compound, space group, system, method, number of N atoms inserted per formula unit
TaTi4N4, "I4/m, #87", element: N, the filling of voids (the only filling that fitted), 1